Calculated properties

Task: estimate the r2SCAN+rVV10 result for CsTa4S8 in R-3m.
Answer: bulk resistivity times mean free path along the axis where the product is largest 858 ×10⁻¹⁶ Ω m²